According to HSE06, stannite Ag2CdGeSe4 (I-42m) has a computed band-gap energy of 0.85 eV. At the r²SCAN0 level, pyrochlore lanthanum hafnate shows a computed band-gap energy of 7.13 eV. Experimentally, La2Hf2O7 (Fd-3m) has a band gap of 5.6 eV (film, photoconductivity).